Simulation summary

Compound	Space group	Functional	Result
Ag₂PO₄	No. 139	r2SCAN	plasma frequency 1.98 eV; rms Fermi velocity 2.57 ×10⁵ m/s; resistivity times mean free path 34.6 ×10⁻¹⁶ Ω m²; lowest plasma frequency 1.80 eV; highest plasma frequency 2.31 eV; resistivity times mean free path along best axis 24.8 ×10⁻¹⁶ Ω m²
CaBiAuSe₃	No. 11	r²SCAN+rVV10	plasma frequency 1.55 eV; rms Fermi velocity 6.03 ×10⁵ m/s; resistivity times mean free path 127 ×10⁻¹⁶ Ω m²; lowest plasma frequency 0.19 eV; highest plasma frequency 2.02 eV; resistivity times mean free path along best axis 73.6 ×10⁻¹⁶ Ω m²
CaLaNi₁₇	No. 160	r2SCAN	plasma frequency 3.14 eV; rms Fermi velocity 2.27 ×10⁵ m/s; resistivity times mean free path 14.8 ×10⁻¹⁶ Ω m²; lowest plasma frequency 3.00 eV; highest plasma frequency 3.39 eV; resistivity times mean free path along best axis 12.1 ×10⁻¹⁶ Ω m²
Cs₂BaInBi₂	No. 26	r²SCAN+rVV10	plasma frequency 2.12 eV; rms Fermi velocity 6.95 ×10⁵ m/s; resistivity times mean free path 82.7 ×10⁻¹⁶ Ω m²; lowest plasma frequency 0.26 eV; highest plasma frequency 3.62 eV; resistivity times mean free path along best axis 28.6 ×10⁻¹⁶ Ω m²
WCrB	No. 62	r2SCAN	plasma frequency 4.44 eV; rms Fermi velocity 3.72 ×10⁵ m/s; resistivity times mean free path 9.89 ×10⁻¹⁶ Ω m²; lowest plasma frequency 3.99 eV; highest plasma frequency 5.10 eV; resistivity times mean free path along best axis 7.89 ×10⁻¹⁶ Ω m²
La4Zn7Ge6	C2/m	r2SCAN	plasma frequency 2.29 eV; rms Fermi velocity 3.48 ×10⁵ m/s; resistivity times mean free path 35.4 ×10⁻¹⁶ Ω m²; lowest plasma frequency 1.77 eV; highest plasma frequency 2.67 eV; resistivity times mean free path along best axis 27.7 ×10⁻¹⁶ Ω m²
CaAgIn₂	No. 63	r2SCAN	plasma frequency 4.42 eV; rms Fermi velocity 8.33 ×10⁵ m/s; resistivity times mean free path 21.8 ×10⁻¹⁶ Ω m²; lowest plasma frequency 3.77 eV; highest plasma frequency 4.90 eV; resistivity times mean free path along best axis 17.4 ×10⁻¹⁶ Ω m²
YRu₆As₄	No. 187	r2SCAN	plasma frequency 2.89 eV; rms Fermi velocity 3.39 ×10⁵ m/s; resistivity times mean free path 21.5 ×10⁻¹⁶ Ω m²; lowest plasma frequency 2.26 eV; highest plasma frequency 3.86 eV; resistivity times mean free path along best axis 11.8 ×10⁻¹⁶ Ω m²
Ba₂Ca₂Mg₁₅	No. 166	r2SCAN	plasma frequency 3.62 eV; rms Fermi velocity 5.21 ×10⁵ m/s; resistivity times mean free path 21.2 ×10⁻¹⁶ Ω m²; lowest plasma frequency 3.49 eV; highest plasma frequency 3.86 eV; resistivity times mean free path along best axis 18.7 ×10⁻¹⁶ Ω m²
Y2UAs3	I4/mmm	r2SCAN	plasma frequency 2.30 eV; rms Fermi velocity 4.10 ×10⁵ m/s; resistivity times mean free path 44.6 ×10⁻¹⁶ Ω m²; lowest plasma frequency 1.90 eV; highest plasma frequency 2.47 eV; resistivity times mean free path along best axis 39.6 ×10⁻¹⁶ Ω m²
Mg₂Cu₃P	No. 194	r2SCAN	plasma frequency 3.06 eV; rms Fermi velocity 5.26 ×10⁵ m/s; resistivity times mean free path 29.3 ×10⁻¹⁶ Ω m²; lowest plasma frequency 2.79 eV; highest plasma frequency 3.18 eV; resistivity times mean free path along best axis 27.2 ×10⁻¹⁶ Ω m²
YIrH₅	No. 71	r2SCAN	plasma frequency 3.99 eV; rms Fermi velocity 9.58 ×10⁵ m/s; resistivity times mean free path 30.1 ×10⁻¹⁶ Ω m²; lowest plasma frequency 0.77 eV; highest plasma frequency 6.80 eV; resistivity times mean free path along best axis 10.3 ×10⁻¹⁶ Ω m²
LaPd₃Rh₄O₁₂	No. 204	r2SCAN	plasma frequency 1.08 eV; rms Fermi velocity 1.02 ×10⁵ m/s; resistivity times mean free path 47.7 ×10⁻¹⁶ Ω m²; spin polarisation of current -20 %
ordered Hf₁.₅Zr₁.₅Co₂	No. 38	r2SCAN	plasma frequency 2.10 eV; rms Fermi velocity 1.84 ×10⁵ m/s; resistivity times mean free path 22.6 ×10⁻¹⁶ Ω m²; lowest plasma frequency 1.47 eV; highest plasma frequency 2.80 eV; resistivity times mean free path along best axis 13.5 ×10⁻¹⁶ Ω m²
Hf₄GeSe₅	No. 12	r2SCAN	plasma frequency 3.22 eV; rms Fermi velocity 5.49 ×10⁵ m/s; resistivity times mean free path 27.8 ×10⁻¹⁶ Ω m²; lowest plasma frequency 1.94 eV; highest plasma frequency 3.96 eV; resistivity times mean free path along best axis 18.7 ×10⁻¹⁶ Ω m²
Ca₃Ga₉Al₂	No. 71	r2SCAN	plasma frequency 5.23 eV; rms Fermi velocity 7.94 ×10⁵ m/s; resistivity times mean free path 15.4 ×10⁻¹⁶ Ω m²; lowest plasma frequency 4.89 eV; highest plasma frequency 5.51 eV; resistivity times mean free path along best axis 14.4 ×10⁻¹⁶ Ω m²
SrNiRuP₂	No. 119	r2SCAN	plasma frequency 3.95 eV; rms Fermi velocity 4.41 ×10⁵ m/s; resistivity times mean free path 14.9 ×10⁻¹⁶ Ω m²; lowest plasma frequency 2.87 eV; highest plasma frequency 4.39 eV; resistivity times mean free path along best axis 12.0 ×10⁻¹⁶ Ω m²
CaMoB₃	No. 11	r2SCAN	plasma frequency 3.10 eV; rms Fermi velocity 4.24 ×10⁵ m/s; resistivity times mean free path 22.9 ×10⁻¹⁶ Ω m²; lowest plasma frequency 2.46 eV; highest plasma frequency 3.69 eV; resistivity times mean free path along best axis 16.1 ×10⁻¹⁶ Ω m²
BaMg₂Si₂	No. 11	r2SCAN	plasma frequency 2.14 eV; rms Fermi velocity 5.28 ×10⁵ m/s; resistivity times mean free path 67.9 ×10⁻¹⁶ Ω m²; lowest plasma frequency 0.51 eV; highest plasma frequency 3.41 eV; resistivity times mean free path along best axis 31.4 ×10⁻¹⁶ Ω m²
LaMgIn6	P4/mmm	r2SCAN	plasma frequency 5.81 eV; rms Fermi velocity 7.67 ×10⁵ m/s; resistivity times mean free path 11.8 ×10⁻¹⁶ Ω m²; lowest plasma frequency 5.81 eV; highest plasma frequency 5.82 eV; resistivity times mean free path along best axis 11.8 ×10⁻¹⁶ Ω m²
ZrNi₉Sb₂	No. 123	r2SCAN	plasma frequency 2.69 eV; rms Fermi velocity 2.40 ×10⁵ m/s; resistivity times mean free path 17.7 ×10⁻¹⁶ Ω m²; lowest plasma frequency 1.19 eV; highest plasma frequency 3.19 eV; resistivity times mean free path along best axis 12.8 ×10⁻¹⁶ Ω m²
Sc₃Ru₃AlGe₂	No. 189	r2SCAN	plasma frequency 3.01 eV; rms Fermi velocity 3.83 ×10⁵ m/s; resistivity times mean free path 21.9 ×10⁻¹⁶ Ω m²; lowest plasma frequency 1.15 eV; highest plasma frequency 4.95 eV; resistivity times mean free path along best axis 8.44 ×10⁻¹⁶ Ω m²
Ca2Ni3SnGe	Pmma	r2SCAN	plasma frequency 2.68 eV; rms Fermi velocity 3.13 ×10⁵ m/s; resistivity times mean free path 23.5 ×10⁻¹⁶ Ω m²; lowest plasma frequency 1.19 eV; highest plasma frequency 3.31 eV; resistivity times mean free path along best axis 15.5 ×10⁻¹⁶ Ω m²
Y₂Au₃ZnAl₄	No. 115	r2SCAN	plasma frequency 5.35 eV; rms Fermi velocity 7.45 ×10⁵ m/s; resistivity times mean free path 13.3 ×10⁻¹⁶ Ω m²; lowest plasma frequency 4.52 eV; highest plasma frequency 5.72 eV; resistivity times mean free path along best axis 11.9 ×10⁻¹⁶ Ω m²
CsCuAm2S4	Cmcm	r²SCAN+rVV10	plasma frequency 1.35 eV; rms Fermi velocity 1.70 ×10⁵ m/s; resistivity times mean free path 49.4 ×10⁻¹⁶ Ω m²; lowest plasma frequency 0.88 eV; highest plasma frequency 1.64 eV; resistivity times mean free path along best axis 36.0 ×10⁻¹⁶ Ω m²
GdRhIn2	Cmcm	r2SCAN	plasma frequency 4.11 eV; rms Fermi velocity 5.40 ×10⁵ m/s; resistivity times mean free path 16.5 ×10⁻¹⁶ Ω m²; lowest plasma frequency 4.06 eV; highest plasma frequency 4.15 eV; resistivity times mean free path along best axis 15.5 ×10⁻¹⁶ Ω m²
Y2NiZn3	Pmm2	r2SCAN	plasma frequency 4.65 eV; rms Fermi velocity 4.77 ×10⁵ m/s; resistivity times mean free path 11.5 ×10⁻¹⁶ Ω m²; lowest plasma frequency 4.18 eV; highest plasma frequency 5.12 eV; resistivity times mean free path along best axis 9.63 ×10⁻¹⁶ Ω m²
Sr3RhSb2	Pnma	r²SCAN+rVV10	plasma frequency 1.65 eV; rms Fermi velocity 2.78 ×10⁵ m/s; resistivity times mean free path 54.6 ×10⁻¹⁶ Ω m²; lowest plasma frequency 0.40 eV; highest plasma frequency 2.74 eV; resistivity times mean free path along best axis 20.7 ×10⁻¹⁶ Ω m²
Sc4Zn2Al5	P2/m	r2SCAN	plasma frequency 3.73 eV; rms Fermi velocity 3.91 ×10⁵ m/s; resistivity times mean free path 15.4 ×10⁻¹⁶ Ω m²; lowest plasma frequency 3.23 eV; highest plasma frequency 4.43 eV; resistivity times mean free path along best axis 12.2 ×10⁻¹⁶ Ω m²
CeEuV₂O₈	No. 119	r2SCAN	plasma frequency 0.31 eV; rms Fermi velocity 0.20 ×10⁵ m/s; resistivity times mean free path 118 ×10⁻¹⁶ Ω m²; lowest plasma frequency 0.12 eV; highest plasma frequency 0.50 eV; resistivity times mean free path along best axis 49.3 ×10⁻¹⁶ Ω m²
La4P3S	Cmmm	r²SCAN+rVV10	plasma frequency 3.43 eV; rms Fermi velocity 6.99 ×10⁵ m/s; resistivity times mean free path 29.4 ×10⁻¹⁶ Ω m²; lowest plasma frequency 3.40 eV; highest plasma frequency 3.47 eV; resistivity times mean free path along best axis 28.9 ×10⁻¹⁶ Ω m²
YRh₄CuSn₂	No. 166	r2SCAN	plasma frequency 3.66 eV; rms Fermi velocity 5.00 ×10⁵ m/s; resistivity times mean free path 19.3 ×10⁻¹⁶ Ω m²; lowest plasma frequency 2.50 eV; highest plasma frequency 4.12 eV; resistivity times mean free path along best axis 15.5 ×10⁻¹⁶ Ω m²